First-principles data

Compound	Symmetry	System	Method	Remark	Theoretical E_g [eV]
tetragonal CuHg2GaSe4	I-4	+2.25% shear strain between [110] and [001]	HISS+SOC	-	0.83
orthorhombic ScAuOSe	Cmme	-	hybrid DFT (HSE06)	-	0.65
In2Al3P3Sb2	R3m	on the lattice of Ga2Al3P3Sb2	r2SCAN+rVV10+SOC	-	0.00
TiW3	P2/m	-	HSE03+SOC	-	0.00
orthorhombic MgGaAlO4	Imma	-	r2SCAN+D3(BJ)	-	4.87
monoclinic Mo3S4SeTe	Cm	at 2 GPa	HISS	-	1.28
tetragonal TiZrMo2Si2	I4mm	-	hybrid DFT (HSE06)	-	0.00
Mg2AsP7	P1	-2% biaxial strain in the (001) plane	DFT (LDA)	doubtful: the gap is so narrow that the bands may be crossed or inverted	0.10